With r2SCAN, we obtain for BaPt2ZnAl [I-4m2] a reflectance at 450 nm of 46 %, a reflectance at 550 nm of 55 %, a reflectance at 633 nm of 64 % and a reflectance at 650 nm of 65 %.
Calculations on Ni6IrCu2 [C2/m] with r2SCAN yield a resistivity–mean free path product along the worst axis of 12.5 ×10⁻¹⁶ Ω m² and a charge-current spin polarization Pj of 32 %.
With r2SCAN+rVV10, we obtain for BaPdCl6 [C2/c] a mean Bader charge on barium atoms of 1.63 e, a mean Bader charge on palladium atoms of 1.03 e and a mean Bader charge on chlorine atoms of -0.44 e.
Calculations on CaNiGe2O6 [P21/c] with r2SCAN+U yield a Ni 3d electron count per atom (filled states) of 8.2, a centre of gravity of the occupied Ni 3d states with respect to the top of the valence band of -2.40 eV, a Ge 4s electron count per atom (filled states) of 0.5, a centre of gravity of the occupied Ge 4s states with respect to the top of the valence band of -7.86 eV, a Ge 4p electron count per atom (filled states) of 1.0 and a centre of gravity of the occupied Ge 4p states with respect to the top of the valence band of -4.87 eV.
With r2SCAN, we obtain for Na3MnCr2Se6 [C2/m] a heat of formation of -1.06 eV atom⁻¹.
With r2SCAN, we obtain for ordered Ba0.75Ca0.25Mg2 [R3m] a σ_abs/V for a small spherical nanoparticle in water at λ = 400–700 nm of 30 μm²/μm³ and a σ_abs/V for a small spherical nanoparticle in water at λ = 700–1350 nm of 4.3 μm²/μm³.
Calculations on KAcCoO4 [P2_1/m] with r2SCAN+U yield a mean atomic volume of 20.5 Å³/atom.
Calculations on Ca2Pd2Cu [Immm] with r2SCAN yield a Drude plasma frequency of 4.77 eV, a square root of the mean-square Fermi velocity of 7.60 ×10⁵ m/s, a product of resistivity and mean free path of 16.7 ×10⁻¹⁶ Ω m², a min. plasma freq. of 4.17 eV, a largest principal plasma frequency of 5.10 eV and a resistivity scaling figure of merit ρλ for the best axis of 14.5 ×10⁻¹⁶ Ω m².